DFT results

- InTlI2, 2D sheet: DFT (r2SCAN) (remark: doubtful: it includes the strain energy of another functional's geometry) ΔE_mix vs. isostructural 2D InI and 2D TlI 1.220 meV atom⁻¹